First-principles data

We ran r2SCAN on a Ga atom (bonded to 4 O; 2.88 Å from the defect) at interstitial H (charge -1; as a hydroxyl; nearest metals Ga at 2.4 Å, Ga at 2.5 Å, Ga at 2.7 Å, In at 2.8 Å and Ga at 2.9 Å) in amorphous InGaZnO4 (remark: not checked against measurements; a learned potential made the glass; it may ionize in a larger cell; metals trap two of the electrons, and in HSE06 such forms are almost never as stable as charge +1; without the cell's charged background, about 0.2 eV higher per unit of positive charge; with the core hole its sign may differ) and found that its initial-state Ga 1s core-level shift (CLS) from the mean Ga binding energy in the defect-free film is 0.02 eV and its Ga 1s BE shift (initial state only, same atom, defective minus pristine) is 0.08 eV.